Computed values

Calculations on CdInO$_4$Sc in #160 with MACE-MPA-0 (machine-learned potential) yield a lowest Γ-point phonon frequency excluding acoustic modes (imaginary reported as negative) of 56.36 cm⁻¹.

With rVV10, we obtain for SnTe$_2$Zn in #156 a lowest Γ-point phonon frequency excluding acoustic modes (imaginary reported as negative) of 17.97 cm⁻¹.

With DFT-PBEsol, we obtain for Hg2Ag3 in C2/m a lowest Γ-point phonon frequency excluding acoustic modes (imaginary reported as negative) of 64.41 cm⁻¹.

Calculations on F$_6$GeIr in #148 with DFT-r2SCAN yield a lowest Γ-point phonon frequency excluding acoustic modes (imaginary reported as negative) of 125.6 cm⁻¹.